First-principles data

Calculations on one impact of a neutral 5 eV Cl atom on bare Mo(110) (incident along the normal, on a line that passes 0.87 Å from Mo at the top and 0.84 Å from Mo 2.1 Å below the top, slab at 0 K) with r2SCAN molecular dynamics (remark: one trajectory, not a mean) yield a max. Cl depth relative to the highest host atom (positive below, negative above) of -1.37 Å, a closest-approach distance r_min of the projectile to any molybdenum atom of 1.75 Å and a largest recoil energy imparted to any one molybdenum atom of the target of 3.64 eV.